[DFT (r2SCAN)] non-crystalline InGaZnO4, O vacancy holding one H (charge 0; as H on metal; the missing O was bonded to 1 In and 3 Zn; nearest metals Zn at 1.7 Å, Zn at 1.9 Å, Zn at 2.6 Å, In at 2.7 Å and Ga at 3.2 Å) (remark: not checked against measurements; a learned potential made the glass; this form is never the stable one in HSE06): root-mean-square width of the entire electron spin resonance spectrum arising from indium, gallium and hydrogen hyperfine interactions = 138.6 mT, rms EPR linewidth ΔB_rms (whole pattern, In, Ga and H hyperfine structure, top-contributing nucleus left out) = 14.0 mT, fractional spin participation ratio in a supercell of approximately 170 atoms = 0.041